{"compound": "ordered CaMg2Te0.5S2.5", "space_group": "C2/m, No. 12", "method": "GAM", "CaMg2S3–CaMg2Te3 mixing energy (P-3m1 endmembers as reference) [meV per atom]": 41.27}